Calculated properties

Mo2AlSi3 (P3112) by Meep, on r²SCAN -> wire grid polarizer contrast ratio at 365 nm 48.1 dB, WGP transmission T (λ = 365 nm) 58 %
W$_3$Mn (Fm$\bar{3}$m) by Meep, on r²SCAN -> wire grid polarizer contrast ratio at 365 nm 39.3 dB, WGP transmission T (λ = 365 nm) 64 %
YBeSi (P6$_3$/mmc), gap: HSE06, wavelength: 365, period: 100, width: 30, height: 150 by Meep, on PBEsol -> wire grid polarizer contrast ratio at 365 nm 23.9 dB, WGP transmission T (λ = 365 nm) 67 %
Sc$_6$Al$_2$N (Fm$\bar{3}$m) by Meep, on r²SCAN -> wire grid polarizer contrast ratio at 365 nm 16.3 dB, WGP transmission T (λ = 365 nm) 62 %